Computed values

orthorhombic CuNa<sub>2</sub>P (Cmcm, No. 63), C-on-P substitution (CP), on 1 of 8 sublattice sites by PBEsol (remark: doubtful: the moment doesn't fit the electron count, so bands are partly filled on this k-mesh) -> total magnetic moment per cell 0.889 Bohr magnetons, max. atomic spin moment m<sub>s</sub> 0.170 Bohr magnetons
(1 0 0)-oriented tetragonal NbTiO<sub>4</sub> surface (I-4m2, No. 119), 3.9 Å slab by PBEsol -> work function φ 3.99 eV
(1 0 0)-oriented orthorhombic BaSi surface (Cmcm, No. 63), 7.6 Å slab by PBE -> work function φ 3.08 eV
Sn<sub>3</sub>GeTe<sub>2</sub>S<sub>2</sub>Se<sub>4</sub>, sheet by PW91 -> mean density of states in a window of roughly ±0.4 eV centred on E<sub>F</sub> 0.233 states/eV per atom
trigonal HfSSe (P3m1, No. 156), sheet, 2-layer stack by r2SCAN (remark: doubtful) -> E<sub>vac</sub> − E<sub>VBM</sub> 6.06 eV
Mg2ZnO3 (P-3m1), (11-20) surface, 7.5 Å film by PBE+D3 (remark: doubtful: it includes the strain energy of another functional's geometry) -> surface energy per unit area 2.35 J/m^2
MgSiN2 (R-3m), (11-20) surface, 5.7 Å film by LDA -> electron affinity 2.74 eV
(0 1 0)-oriented monoclinic Ni<sub>3</sub>Te<sub>2</sub> surface (P2<sub>1</sub>/m, No. 11), 7.6 Å slab by LDA -> work function φ 4.81 eV